DFT results

compound, case, method, remark, nearest-neighbor distance from the molecule's N to surface H [angstrom], net Bader charge of the adsorbed molecule [e]
"methylated amorphous SiO2 as a model for SiOCH, with 2.8 Si–CH3 nm⁻² and 1.4 OH nm⁻²", "butyl(dimethylamino)dimethylsilane adsorbed, 1.45 nm² surface unit cell", r²SCAN+rVV10, one patch of a glass that a learned potential made; the slab may have a lower form, 1.60, 0.10
Cu2O(100) with 5.6 bridging OH per nm² (a model of copper's native oxide), "(cyclopentadienyl)tris(dimethylamido)hafnium adsorbed, 1.43 nm² cell", r²SCAN+rVV10, -, 1.79, 0.03